Computed values

formula & case & theory & remark & result \\
\hline
a (110) superlattice of rutile TiO2 and GeO2 & 2 and 2 cation planes in turn, stress-free, space group Pmma, the ideal rutile cell's axes a ≤ b, single domain at 0 K and fixed strain & DFT (LDA) & the same calculation in r2SCAN+rVV10 missed its lab check; the soft mode is very sensitive to the pseudopotentials; undoped rutile TiO2 comes out much too soft & εr (E ⊥ layers, between ±1 MV/cm) 26.5; change in cross-plane polarization from 0 to 1 MV/cm 2.26 μC/cm2; energy storage density (ESD) for a cross-plane field of 1 MV/cm 1.13 J/cm³ \\
rutile TiO2 & (110) film strained 50% of the way to the lattice of WO2, space group Imma, the ideal rutile cell's axes a ≤ b, single domain at 0 K and fixed strain & DFT (LDA) & the same calculation in r2SCAN+rVV10 missed its lab check; undoped rutile TiO2 comes out much too soft & through-thickness large-signal dielectric constant κ for a ±1 MV/cm field swing 80.3; out-of-plane ΔP at 1 MV/cm 7.02 μC/cm2; capacitive energy density at 1 MV/cm (E ⊥ film plane) 3.46 J/cm³ \\
superlattice built from repeated rutile TiO2/SiO2 (001) bilayers & period of 7 + 1 cation planes, zero-stress cell, C2/m symmetry, axes of the ideal rutile cell with a ≤ b, single domain, constant strain, T = 0 K & r2SCAN+rVV10 with PBEsol's Born charges and ε∞ & this method missed its lab check; undoped rutile TiO2 comes out much too soft & εr (E ⊥ layers, between ±1 MV/cm) 125; change in cross-plane polarization from 0 to 1 MV/cm 11.02 μC/cm2; energy storage density (ESD) for a cross-plane field of 1 MV/cm 5.40 J/cm³ \\
perovskite SrTiO3 with 1 La and 1 Na both substituting for Sr per 4 formula units & lowest arrangement found, stress-free, space group Amm2, pseudocubic axes a ≤ b ≤ c, single domain at 0 K and fixed strain & DFT (LDA) & the same calculation in r2SCAN+rVV10 missed its lab check; functionals disagree on how polar it is; the soft mode is very sensitive to the pseudopotentials; the cell is polar, so this may be a frozen ferroelectric's response; omits the quantum motion that keeps real SrTiO3 non-polar & effective dielectric constant along the b axis over a ±1 MV/cm field range 180; electric-field-induced polarisation in the b direction under 1 MV/cm 15.86 μC/cm2; b-axis energy storage density (ESD) at 1 MV/cm 6.20 J/cm³ \\
oxygen-deficient Y-doped rutile TiO2 (2 Ti-site Y and 1 O vacancy in 16 f.u.) & lowest-energy configuration found, relaxed to zero stress, space group P1, ideal rutile axes with a ≤ b, single domain at 0 K and constant strain & r2SCAN+rVV10 with PBEsol's Born charges and ε∞ & this method missed its lab check; the rutile cell is partly reconstructed; the rutile cell can't hold a distortion that may lower it; the field probably drives it into or near another form; the cell is polar, so this may be a frozen ferroelectric's response; undoped rutile TiO2 comes out much too soft & large-signal permittivity along c over ±1 MV/cm 195; field-induced polarization at 1 MV/cm along c (stiffer field polarity) 9.54 μC/cm2; capacitive energy density on charging to 1 MV/cm along +c or −c, whichever is dielectrically stiffer 4.56 J/cm³; polarization change ΔP from 0 to 1 MV/cm along the softer of the ±c directions 24.89 μC/cm2; dielectric energy storage density at 1 MV/cm along the more polarizable of the +c and −c directions 12.99 J/cm³ \\
perovskite compound LaScO3 & (001) epilayer, biaxial strain -3%, SG P21/m, pseudocubic a ≤ b, single domain, T = 0 K, const. strain & DFT-PBEsol & not checked against measurements & through-thickness large-signal dielectric constant κ for a ±1 MV/cm field swing 37.0; out-of-plane ΔP at 1 MV/cm 3.19 μC/cm2; capacitive energy density at 1 MV/cm (E ⊥ film plane) 1.59 J/cm³ \\
superlattice built from repeated rutile TiO2/HfO2 (001) bilayers & 3 and 3 cation planes in turn, stress-free, space group Amm2, the ideal rutile cell's axes a ≤ b, single domain at 0 K and fixed strain & DFT (LDA) & the same calculation in r2SCAN+rVV10 missed its lab check; functionals give different space groups; the cell is polar, so this may be a frozen ferroelectric's response; undoped rutile TiO2 comes out much too soft & εr (E ⊥ layers, between ±1 MV/cm) 62.6; change in cross-plane polarization from 0 to 1 MV/cm 5.46 μC/cm2; energy storage density (ESD) for a cross-plane field of 1 MV/cm 2.71 J/cm³ \\
TiO2:Sn (rutile, 1 Sn_Ti in 8 f.u.) & (110) film clamped to the lattice of IrO2, space group P1, the ideal rutile cell's axes a ≤ b, single domain at 0 K and fixed strain & r2SCAN+rVV10 with PBEsol's Born charges and ε∞ & this method missed its lab check; seems to include a switch that may be irreversible; the cell is polar, so this may be a frozen ferroelectric's response; undoped rutile TiO2 comes out much too soft & through-thickness large-signal dielectric constant κ for a ±1 MV/cm field swing 293; P_ind normal to the film (E = 1 MV/cm, stiffer sense) 20.39 μC/cm2; capacitive energy density at 1 MV/cm (E ⊥ film plane, stiffer bias direction) 11.06 J/cm³ \\
B1 MgO with 1 substitutional Be on the Mg sublattice per 16-formula-unit supercell & (001) film clamped to the lattice of VN, space group Cm, pseudocubic axes a ≤ b, single domain at 0 K and fixed strain & DFT-PBEsol & not checked against measurements; r2SCAN+rVV10 misses the rise in permittivity seen in real (Be,Mg)O films & through-thickness large-signal dielectric constant κ for a ±1 MV/cm field swing 14.5; P_ind normal to the film (E = 1 MV/cm, stiffer sense) 1.19 μC/cm2; capacitive energy density at 1 MV/cm (E ⊥ film plane, stiffer bias direction) 0.59 J/cm³ \\
perovskite LaAlO3 & (110) film at 0% biaxial strain, space group R-3c, pseudocubic axes a ≤ b, single domain at 0 K and fixed strain & r2SCAN+rVV10 with PBEsol's Born charges and ε∞ & not checked against measurements; its symmetry isn't settled & through-thickness large-signal dielectric constant κ for a ±1 MV/cm field swing 27.0; out-of-plane ΔP at 1 MV/cm 2.30 μC/cm2; capacitive energy density at 1 MV/cm (E ⊥ film plane) 1.15 J/cm³ \\
perovskite compound SrTiO3 & (111) film at -1% biaxial strain, space group P1, pseudocubic axes a ≤ b ≤ c, single domain at 0 K and fixed strain & DFT-PBEsol & the same calculation in r2SCAN+rVV10 missed its lab check; functionals disagree on whether it's polar; the soft mode is very sensitive to the pseudopotentials; seems to include a switch that may be irreversible; the cell is polar, so this may be a frozen ferroelectric's response; its symmetry isn't settled; omits the quantum motion that keeps real SrTiO3 non-polar & through-thickness large-signal dielectric constant κ for a ±1 MV/cm field swing 282; P_ind normal to the film (E = 1 MV/cm, stiffer sense) 17.49 μC/cm2; capacitive energy density at 1 MV/cm (E ⊥ film plane, stiffer bias direction) 6.13 J/cm³ \\
anatase TiO2 with 1 N for O and 1 interstitial H in 8 formula units & lowest arrangement found, stress-free, space group Cm, the ideal anatase cell's axes a ≤ b, single domain at 0 K and fixed strain & DFT (LDA) & the same calculation in r2SCAN+rVV10 missed its lab check & effective dielectric constant along the b axis over a ±1 MV/cm field range 53.1; electric-field-induced polarisation in the b direction under 1 MV/cm 4.61 μC/cm2; b-axis energy storage density (ESD) at 1 MV/cm 2.29 J/cm³ \\